Simulation summary

RPBE + dilute-defect thermodynamics predicts that hexagonal pentatitanium trisilicide [P6_3/mcm] (0.2 at.% excess Ti) (remark: the same calculation in r2SCAN missed its lab check on diffusion in compounds; a lower path may exist) has an effective activation energy for diffusion along c via the Si antisite-vacancy pair at 300 °C (formation + migration) of 9.32 eV. r2SCAN + dilute-defect thermodynamics gives orthorhombic palladium monosilicide [Pnma] (0.2 at.% excess Si) (remark: this method missed its lab check on diffusion in compounds; a lower path may exist) an effective activation energy for diffusion along b via the Si antisite-vacancy pair at 300 °C (formation + migration) of 1.16 eV and an effective activation energy for divacancy-mediated diffusion along the b axis at 300 °C (formation + migration) of 2.35 eV.